With rev-vdW-DF2//r2SCAN+rVV10, we obtain for the reaction AlCl2* + F* + SiCl4(g) → AlCl3* + SiFCl3(g) at the added Al atom (originally bonded to 5 F) on α-AlF3(01-12) with one extra AlF3 formula unit (surface area of 1.92 nm² per cell) (remark: not checked against measurements; a state may be metastable) a reaction energy of the ligand's uptake of 0.00 eV.
Calculations on the reaction YCl* + F* + HCl(g) → YCl2* + HF(g) at a top Y atom (originally bonded to 3 O and 3 F) on fluorinated bixbyite Y2O3(111), with 3.1 F per nm² (1.94 nm² cell) with ωB97M-V//r2SCAN+rVV10 (remark: not checked against measurements; a state may be metastable) yield a reaction energy of the ligand's uptake of 0.04 eV.
Calculations on the reaction Ti(acac)* + Hacac(g) → Ti(acac)2* + H* (on O) at a top Ti atom (originally bonded to 5 O) on bare rutile TiO2(110) (1.15 nm² cell) with RPBE//r2SCAN+rVV10 (remark: not checked against measurements; a state may be metastable; crowded by its periodic images; sensitive to the slab's thickness) yield a reaction energy of the ligand's uptake of 1.18 eV.
Calculations on the reaction AlH2* + F* + SiH4(g) → AlH3* + SiH3F(g) at a top Al atom (originally bonded to 2 O and 2 F) on amorphous-phase Al2O3, θ(F) = 7.2 nm⁻² (surface area of 1.11 nm² per cell) with RPBE//r2SCAN+rVV10 (remark: not checked against measurements; a state may be metastable; one patch of a glass that a learned potential made; the surface is metastable, as it has a lower form) yield a reaction energy of the ligand's uptake of 1.06 eV.
Calculations on the reaction Al(acac)* + F* + Sn(acac)2(g) → Al(acac)2* + SnF(acac)(g) at a top Al atom (originally bonded to 4 F and 2 O) on amorphous-state AlOF (reconstructed surface, 1.39 nm² cell) with HSE06-D3(BJ)//r2SCAN+rVV10 (remark: not checked against measurements; a state may be metastable; one site of one small amorphous model) yield a reaction energy of the ligand's uptake of 0.29 eV.
Calculations on the reaction Hf* + CO(g) → Hf(CO)* at a top Hf atom (originally bonded to already come out onto the surface, 6.3 Å from its site, and has 6 F) on fluorinated m-HfO2(-111), F areal density 18.3 × 10¹⁴ cm⁻² (reconstructed surface, 1.31 nm² cell) with r2SCAN+rVV10 (remark: not checked against measurements; a state may be metastable; the surface has many rebuilt forms, and lower ones may exist; the surface is metastable, as it has a lower form) yield a reaction energy of the ligand's uptake of -0.35 eV.
With RPBE//r2SCAN+rVV10, we obtain for the reaction Mn(py)* + pyridine(g) → Mn(py)2* (py = pyridine) at a top Mn atom (originally bonded to 5 Cl) on MnCl2 (10-14) (surface area of 1.58 nm² per cell) (remark: not checked against measurements; a state may be metastable) a reaction energy of the ligand's uptake of 0.48 eV.
With ωB97M-V//r2SCAN+rVV10, we obtain for the reaction SnH2* + F* + SiH4(g) → SnH3* + SiH3F(g) at a top Sn atom (originally bonded to 5 O and 1 F) on SnO2(110) (rutile, fluorinated, F coverage 9.3 nm⁻²) (surface area of 1.29 nm² per cell) (remark: not checked against measurements; a state may be metastable; sensitive to the slab's thickness) a reaction energy of the ligand's uptake of 0.92 eV.
With RPBE//r2SCAN+rVV10, we obtain for the reaction Pd* + NH3(g) → Pd(NH3)* at a top Pd atom (originally bonded to 4 Cl) on alpha-PdCl2(110) (surface area of 1.55 nm² per cell) (remark: not checked against measurements) a reaction energy of the ligand's uptake of -0.44 eV.
With HSE06-D3(BJ)//r2SCAN+rVV10, we obtain for the reaction Fe(acac)* + Hacac(g) → Fe(acac)2* + H* (on O) at a top Fe atom (originally bonded to 5 O) on bare α-Fe2O3(01-12) (1.35 nm² cell) (remark: not checked against measurements; a state may be metastable; crowded by its periodic images) a reaction energy of the ligand's uptake of -0.97 eV.
Calculations on the reaction ZrCl* + F* + HCl(g) → ZrCl2* + HF(g) at the added Zr atom (originally bonded to 6 F) on β-ZrF4(100) bearing one additional ZrF4 unit (surface area of 1.54 nm² per cell) with r2SCAN+rVV10 (remark: not checked against measurements) yield a reaction energy of the ligand's uptake of 0.29 eV.
Calculations on the reaction Zn(PMe3)* + PMe3(g) → Zn(PMe3)2* at a top Zn atom (originally bonded to 4 Cl) on δ-ZnCl2(100) (1.82 nm² cell) with ωB97M-V//r2SCAN+rVV10 (remark: not checked against measurements; a state may be metastable) yield a reaction energy of the ligand's uptake of -0.81 eV.
Calculations on the reaction Si* + Hhfac(g) → Si(hfac)* + H* (on O) at a top Si atom (originally bonded to 4 O) on amorphous SiO2 with 1.4 free OH groups per square nanometre (surface area of 1.45 nm² per cell) with ωB97M-V//r2SCAN+rVV10 (remark: not checked against measurements; a state may be metastable; one patch of a glass that a learned potential made; the site is in a strained three-membered ring; the surface is metastable, as it has a lower form) yield a reaction energy of the ligand's uptake of -1.46 eV.
Calculations on the reaction Co* + Cl* + HBr(g) → CoBr* + HCl(g) at a top Co atom (originally bonded to 5 Cl) on CoCl2 (10-14) (surface area of 1.49 nm² per cell) with ωB97M-V//r2SCAN+rVV10 (remark: not checked against measurements) yield a reaction energy of the ligand's uptake of -0.10 eV.
Calculations on the reaction Mo* + HCOOH(g) → Mo(HCOO)* + 0.5 H2(g) at the added Mo atom (originally bonded to 4 Mo) on Mo(110) + adatom (surface area of 1.75 nm² per cell) with r2SCAN+rVV10 (remark: not checked against measurements) yield a reaction energy of the ligand's uptake of -2.40 eV.
With r2SCAN+rVV10, we obtain for the reaction Ni* + Cl* + CH3OH(g) → Ni(OCH3)* + HCl(g) at a top Ni atom (originally bonded to 5 Cl) on NiCl2(10-14) (1.44 nm² cell) (remark: not checked against measurements) a reaction energy of the ligand's uptake of 0.31 eV.